Simulation summary

Calculations on P for Si in plane 2 (site 1, with 2 Ge and 2 Si as neighbours) at a contact of amorphous Ti0.50(Si,Ge)0.50 on Si0.5Ge0.5, sample 15 with HSE06 + SOC yield an E_seg relative to the bulk of -1.14 eV and a change in electron Schottky barrier height of -0.389 eV.
With r²SCAN (CP2K, on a learned potential's structure), we obtain for a (10-11) grain boundary in Ru with interstitial S at site 1 and substitutional S at the tight site an area-specific resistance of 1.299 fΩ m².
Calculations on a Σ = 11 (113) grain boundary in copper modeled in a 3-fold cell with an interstitial oxygen impurity at site 1 with LDA (CP2K, unrelaxed, minimal basis) yield an area-specific resistance of 0.3595 fΩ m².
With LDA (SIESTA, on a learned potential's structure, basis: double-ζ polarised, mesh ang: 28, transmission mesh ang: 130), we obtain for the S-doped Mo Σ13(320) GB (substitutional, open site + tight site) an area-specific resistance of 0.94 fΩ m².